Calculated properties

r2SCAN+rVV10 run on amorphous Si₃N₄ film surface with NH₂ and NH site densities of 4.3 and 4.3 nm⁻², respectively, reaction N-H* + Mo(PhEt)2 → N-Mo(PhEt)(PhEt·H)* (Mo(PhEt)2 = bis(ethylbenzene)molybdenum), 1.16 nm² cell (remark: this method missed its lab check on barriers; a lower path may exist; crowded by its periodic images; its edge-sharing tetrahedra may be unusually reactive; one patch of a glass that a learned potential made; the slab has a lower form) finished: Ea from the adsorbed state = 1.90 eV
r2SCAN+rVV10 run on polar o-phase (Pca21) ZrO₂ (001) film with 12 layers of metal ions and vacuum on both sides, polar axis c, with 1 × (F⁻ added on the positive face and O replaced by F on the negative face) per 27 Å² cell (remark: not checked against measurements) finished: surface stress σs parallel to the 5.06 Å side of the cell (+ tensile, − compressive) = 2.30 N/m, surface stress perpendicular to the 5.06 Å cell edge (tensile positive) = -0.11 N/m, absolute off-diagonal component of the surface stress tensor, with one axis along the 5.06 Å cell edge = 2.34 N/m
LAK run on interstitial O in a stack of amorphous HfO2 and amorphous SiO2 between TiN(001) electrodes with 1.7 more O per nm², 2.0 Å from the electrode's outer plane at interface 1 (with the amorphous HfO2), 8.6×10¹³ per cm² (remark: one site in one model; the defect moves or rebonds away from this site) finished: defect-to-electrode electron transfer (Bader charge analysis) = -1.00, net Bader charge of the O atom = -1.36 e
r2SCAN on r2SCAN+rVV10 geometries run on substitutional Lu on the Al site at the 180° domain wall lying in the (101̄0) plane of wurtzite AlN, the zigzag inversion boundary IDB*, charge 0, one defect per 93 Å² of wall (remark: not checked against measurements) finished: trapping energy of the defect at the domain wall, positive if attractive = 0.025 eV, abs(ΔE) between the two domains = 0.000 eV
DFT-r2SCAN run on zirconium tin carbide MAX phase (P6₃/mmc), r2SCAN structure finished: a-axis ρ₀λ figure of merit in the constant-mean-free-path approximation = 12.4 ×10⁻¹⁶ Ω m², c-axis ρ₀λ figure of merit in the constant-mean-free-path approximation = 23.6 ×10⁻¹⁶ Ω m², resistivity-mean free path product ρλ in the constant-λ approximation (from the orientationally averaged conductivity) = 14.8 ×10⁻¹⁶ Ω m²
PBEsol with a finer k-mesh on r2SCAN+rVV10 geometries run on shorted SrMoO₃(001)/KNbO₃(001)/SrMoO₃(001) MFM stack (tetragonal P4mm ferroelectric, MoO₂ electrode termination), 17 cation planes thick, ending in KO, cubic perovskite SrMoO3 strained to fit the film, abrupt single-domain model (remark: the same calculation in r2SCAN+rVV10 missed its lab check; sensitive to the k-mesh; carriers spilled into the film in r2SCAN+rVV10, so barriers and fields reflect a pinned band edge, not the interface; includes any change in the interface's bonding) finished: n-type SBH difference between polarization states (away from minus toward the electrode) = 0.37 eV
harmonic transition-state theory on optB88-vdW//rev-vdW-DF2 run on dissociation of RhCl(CO)* into RhCl* and CO* on the Rh(111) surface precovered with CO at 6.0 nm⁻², 1.01 nm² cell (remark: the same calculation in rev-vdW-DF2 missed its lab check on clean surfaces' barriers; only an estimate, as no saddle converged; may be too fast, as any rise to the separated fragments isn't counted) finished: decadic logarithm of the forward rate coefficient in s⁻¹ at 200 °C = 4.4, decadic logarithm of the forward rate coefficient in s⁻¹ at 300 °C = 5.9, decadic logarithm of the forward rate coefficient in s⁻¹ at 400 °C = 7.0
DD-RSH-CAM run on monoclinic ordered Hf₀.₅Zr₀.₅O₂ (P2₁), point defect Pᵢ, an ordered alloy (remark: a lower state may be missing; the guest may have taken a host atom's site; this method missed its lab check) finished: lowest stable net charge = -3 e
DFT (LDA) run on tetragonal (P42/nmc) HfO2 with Ca on 3.12% of the cation sites and Nb on 6.25% of the cation sites, stress-free, one quasi-random Hf29Nb2CaO64 cell (remark: the same calculation in r2SCAN+rVV10 missed its lab check; the tetragonal cell is distorted, and is tetragonal only on average) finished: mean static relative permittivity at constant strain = 29.2, lowest principal clamped static permittivity ε^S = 23.7, intermediate principal static dielectric constant at constant strain = 31.2, highest principal static relative permittivity at constant strain = 32.8
DFT-PBEsol run on Zr2Si (I4/mcm), jump of one host Zr atom into a neighboring Zr vacancy, 2.96 Å jump with fractional vector -0.32, -0.32, 0 (remark: not checked against measurements; not relaxed in its magnetic state) finished: migration barrier = 0.72 eV
r2SCAN+rVV10 run on clean CoSi₂(111) surface with Si–Co–Si trilayer termination, C atom (in CF2; bonded to 2 F, and to Si and Co of the surface) of reacted CF3 (split into CF2 (on Co and Si) and F (on Si)), coverage 0.91 per nm² (remark: other products may be lower) finished: C-F bond distance = 1.35 Å, C–Si bond length to the surface = 1.93 Å, C–Co bond length to the surface = 1.98 Å, z coordinate relative to the highest non-hydrogen atom of the slab without adsorbate = 1.3 Å
rev-vdW-DF2 on r2SCAN+rVV10 geometries run on CaMgSi₂O₆ glass, reaction Si-O + H2O → Si-OH + H-O of one molecule with one Si-O bond, at one 1.68 Å bond picked as typical, with the attacked Si bonded to 4 O, and the leaving O to 2 Si and 1 Ca at angles of 89° and 124° to the bond (remark: not checked against measurements; a learned potential made the glass; other bonds change too; the search is unsure in glasses with a metal; includes a lasting rearrangement of the glass) finished: initial-state energy (molecule next to the bond) referenced to the free gas and the bare glass = 0.56 eV
DFT-PBEsol run on a 5-atom Co cluster on θ-TaN(0001), with a full layer of NH in the places of the next N, lowest flat-lying form (remark: an idealized termination; the flat form isn't level) finished: minimum Co–Co distance within the cluster = 2.21 Å, minimum distance to surface N atoms = 1.86 Å, Bader net charge on the supported cluster (positive = electron-deficient) = 1.62 e, total Hirshfeld spin moment of the cluster = 9.5 μB, E_adh, frozen free-cluster reference (positive = bound) = 5.15 eV
scalar-relativistic MP2 run on an isolated pair of neutral F and Ga atoms, lowest electronic state found, relative to the separate atoms (remark: not checked against measurements) finished: interatomic potential at 0.45 Å = 749.7 eV, interatomic potential at 0.5 Å = 545.2 eV, interatomic potential at 0.6 Å = 306.9 eV, interatomic potential at 0.7 Å = 183.1 eV, interatomic potential at 0.8 Å = 111.5 eV, interatomic potential at 0.9 Å = 64.22 eV
r2SCAN+rVV10 run on non-crystalline SiO₂ with 4.1 surface OH groups per square nanometer, HfCl4 adsorbed on a full inhibitor layer of (dimethylamino)trimethylsilane (bound by SiMe3(NMe2) + H* → SiC3H9* + C2H7N; 2.8 per nm²), 1.45 nm² cell (remark: one patch of a glass that a learned potential made; the slab has a lower form) finished: minimum Hf(molecule)–C(inhibitor) distance = 2.93 Å, height of the precursor Hf atom above the topmost heavy atom of the undisturbed layer = 0.3 Å, Bader charge of the adsorbate = -0.02 e
harmonic transition-state theory on RPBE//rev-vdW-DF2 run on CH₃N(CH)CH₃* + O* → CH₃N(C)CH₃* + OH* on W(110) finished: log10 of the forward reaction rate per site in s⁻¹ at unit coverages and 200 °C = 1.5, log10 of the forward reaction rate per site in s⁻¹ at unit coverages and 300 °C = 3.6, log10 of the forward reaction rate per site in s⁻¹ at unit coverages and 400 °C = 5.0, common logarithm of the rate constant of the back reaction in s⁻¹ per site, at 300 °C and unit coverages = 9.1